DFT results

luzonite Ga0.75Al0.25As, carbon-on-gallium substitution (C_Ga), an ordered alloy / r²SCAN / net atomic charge of C from Bader analysis, defect charge state +1: -0.83 e / net atomic charge of C from Bader analysis, defect charge state 0: -0.71 e / net atomic charge of C from Bader analysis, defect charge state -1: -0.97 e
C-for-O substitution in amorphous HfO2 and amorphous SiO2 sandwiched between TiN(001) electrodes with 1.7 extra O per nm², in the electrode's outer plane at interface 2 (with the amorphous SiO2), at a site bonded to 1 Si + 1 Ti, 8.6×10¹³ per cm² / LAK (remark: one site in one model; the defect moves or rebonds away from this site) / net atomic charge of C from Bader analysis: -0.98 e